compound  case  functional  remark  result
a-HfO$_2$ (6.7 OH/nm²)  HfCl4 adsorbed on a full inhibitor layer of phenylphosphonic acid (bound by PhPO3H2 + OH* → PC6H5O3* + H* + H2O; 3.3 per nm²), 1.19 nm² supercell  ωB97M-V//r²SCAN+rVV10  not checked against measurements; includes a rearrangement of the surface; it binds more strongly between the inhibitors; one patch of a glass that a learned potential made  molecular adsorption energy (negative if bound) -1.39 eV
bare W(110) slab  reaction MoCp2H2 → C10H11Mo* + H* (by C-H scission; MoCp2H2 = bis(cyclopentadienyl)dihydridomolybdenum) at a full inhibitor layer of bis(dimethylamino)dimethylsilane (bound by SiMe2(NMe2)2 → SiC4H12N* + C2H6N*; 1.3 per nm²), cell footprint 1.48 nm², gas pressure set to 10 Pa  transition-state theory on r²SCAN+rVV10  not checked against measurements; an unconfirmed saddle; other bonds change too; the inhibitors move aside, over an unknown barrier; the top may be a constrained point on the way into the layer; with estimated vibrations  log10 of the rate constant of the reaction from the adsorbed state in s⁻¹ (250 °C) 5.7; log10 of the reverse rate constant in s⁻¹ (250 °C) 3.9; log10 of the reaction probability per collision (250 °C) -5.7
TiN(111) with θ(O) = 1 at the next N sites and θ(H) = 1/3 on top of the O  reaction Ru(PhEt)(Et-chd) → C16H21Ru* + H* (by C-H scission; Ru(PhEt)(Et-chd) = (1-ethyl-1,4-cyclohexadiene)(ethylbenzene)ruthenium), 0.93 nm² supercell  r²SCAN+rVV10  crowded by its periodic images  Bader charge of the reacting C atom at the transition state -0.07 e; Bader charge of the reacting H atom at the transition state 0.59 e
Ru(0001), with a full layer of H in fcc hollows  reaction Hf(NMe2)4 → HfC8H24N4(H)* (in which its N bonds to the surface's H, with what it took from the surface in brackets; Hf(NMe2)4 = tetrakis(dimethylamido)hafnium), 1.01 nm² cell  r²SCAN+rVV10  -  N-H distance at the transition state (a bond that the reaction forms) 1.73 Å; lower bound on the transition state's imaginary frequency 498 cm-1